Q: What does DFT (PBEsol) give for orthorhombic GaAl3As3Sb (#38)?
A: The shear modulus (Hill average) is 36.33 GPa, the Young's modulus (Hill average) is 91.80 GPa, the Poisson's ratio (Hill average) is 0.264 and the Vickers hardness (empirical estimate) is 5.485 GPa.

Q: What does DFT (PBEsol) give for orthorhombic YCu3Al2 (#65)?
A: The density of states within about 0.4 eV of the Fermi level is 0.398 states/eV per atom.

Q: What does AM05 give for Mg2HfGeO6 (R3) (remark: doubtful: it includes the strain energy of another functional's geometry)?
A: The energy of mixing from MgGeO3 and MgHfO3 in the R-3 structure is 29.87 meV/atom.

Q: What does MS-B86bl give for a neutral S_i center in tetragonal Ba3Nb2S7 (#139) (24-atom cell)?
A: The density of states within about 0.4 eV of the Fermi level is 0.262 states/eV per atom.